Task: estimate the RPBE//rev-vdW-DF2 result for the reaction Ir(C2H4)(Cp)* → Ir(Cp)* + C2H4* on Ir(111) (remark: the barrier may be far too high, as the path may not begin at the reactant's lowest pose).
Answer: forward barrier Ea,fwd, referenced to the adsorbed reactant 0.76 eV

Task: estimate the r2SCAN result for substitutional F at the O site in a-InGaZnO with In:Ga:Zn = 4:1:1 (oxygen position formerly bound to four indium atoms at 2.13, 2.18, 2.26 and 2.32 Å, Fermi level at the bottom of the conduction band, relative to half a molecule each of F2 and O2) (remark: a learned potential made the glass; not checked against measurements; one site in one model; may include the glass's own relaxation).
Answer: E_f (q = +1) -1.29 eV